DFT results

DFT (r2SCAN) run on CeLaTe6 [Amm2], sheet, 2 layers finished: calculated band gap Eg = 0.00 eV